First-principles data

HSE06 hybrid DFT gives a zinc vacancy defect (VZn) in monoclinic ZnGaInO4 in No. 10 (cation-ordered cell, M = 1 μB at charge +1, M = 0 μB at charge 0) (remark: one charge is never the lowest (negative U); the carrier changes its orbital on the way; such barriers missed their lab check, and real ones can be far lower) a classical capture barrier from the configuration-coordinate curves (electron capture at charge +1) of 0.00 eV, a Marcus capture barrier (electron capture at charge +1) of 0.02 eV and a Marcus capture barrier (hole capture at charge 0) of 0.00 eV.
HISS gives a silicon vacancy defect (VSi) in alpha-quartz SiO2 (total magnetic moment 1 μB for q = -3 and 0 μB for q = -4, metastable configuration at q = -4) (remark: an unsure charge correction; one vibration describes it poorly; the carrier changes its orbital on the way; such barriers missed their lab check, and real ones can be far lower) a classical capture barrier from the configuration-coordinate curves (electron capture at charge -3) of 0.39 eV.
HISS gives interstitial Ru in monoclinic HfO2 in P21/c (net spin 2 μB at charge +4 and 1 μB at charge +3) (remark: an unsure charge correction; the host also self-traps holes; such barriers missed their lab check, and real ones can be far lower) a classical capture barrier from the configuration-coordinate curves (hole capture at charge +3) of 0.03 eV and a Marcus capture barrier (hole capture at charge +3) of 0.02 eV.
r2SCAN meta-GGA gives a substitutional niobium impurity at the silicon site (NbSi) in beta-Si3N4 in No. 176 (total magnetic moment 2 μB for q = -1 and 1 μB for q = -2) (remark: such barriers missed their lab check, and real ones can be far lower) a classical capture barrier from the configuration-coordinate curves (electron capture at charge -1) of 0.05 eV and a Marcus capture barrier (electron capture at charge -1) of 0.07 eV.
r2SCAN meta-GGA predicts that the hydrogen-germanium pair (H_i–Ge_Ga) in GaN (total magnetic moment 1 μB for q = +1 and 0 μB for q = 0, metastable configuration at q = +1) (remark: one charge is never the lowest (negative U); the pair isn't bound at some charges; such barriers missed their lab check, and real ones can be far lower) has a classical capture barrier from the configuration-coordinate curves (electron capture at charge +1) of 0.06 eV, a Marcus capture barrier (electron capture at charge +1) of 0.09 eV, a classical capture barrier from the configuration-coordinate curves (hole capture at charge 0) of 0.00 eV and a Marcus capture barrier (hole capture at charge 0) of 0.01 eV.
r2SCAN meta-GGA predicts that a tantalum interstitial defect (Ta_i) in 4H-SiC in No. 186 (total magnetic moment 0 μB for q = +3 and 1 μB for q = +2) (remark: from an extrapolated curve; such barriers missed their lab check, and real ones can be far lower) has a classical capture barrier from the configuration-coordinate curves (electron capture at charge +3) of 1.50 eV.
r2SCAN meta-GGA predicts that the vacancy-tellurium pair (VSi–TeSi) in Si (total magnetic moment 1 μB for q = +1 and 2 μB for q = 0) (remark: the spin is unsure; the carrier changes its orbital on the way; from an extrapolated curve; such barriers missed their lab check, and real ones can be far lower) has a classical capture barrier from the configuration-coordinate curves (electron capture at charge +1) of 0.16 eV and a classical capture barrier from the configuration-coordinate curves (hole capture at charge 0) of 0.04 eV.